Computed values

At the r²SCAN shifted to the HSE06 gap level, cesium lanthanum sulfate (CsLa(SO₄)₂) [P3̄] shows a n_⊥c (λ = 589 nm) of 1.54 and a n (E ∥ c, λ = 589 nm) of 1.56.

At the r2SCAN level, C2 Sc1 V1 [P6₃/mmc] shows an average QTAIM atomic volume of Sc of 9.6 Å^3, an average QTAIM atomic volume of V of 8.9 Å^3 and an average QTAIM atomic volume of C of 12.0 Å^3.

According to r2SCAN, La3MgIn12 [P4/mmm] has a ⟨q_Bader⟩(La) of 1.24 e, a ⟨q_Bader⟩(Mg) of 1.48 e and a ⟨q_Bader⟩(In) of -0.43 e.

At the r²SCAN+rVV10 level, As1 Eu1 Na3 Sb2 Sr2 [Amm2] shows a density of states effective mass for electrons of 0.31 mₑ, an effective density of states in the conduction band at 300 K of 4.4e+18 per cm³, an energy difference from the first conduction band to the next with the same spin of 0.31 eV, an energy separation to the opposite-spin conduction band minimum of 0.26 eV, an effective mass of a hole (m*_h) of 9.2 mₑ and a valence-band density-of-states effective mass of 5.7 mₑ.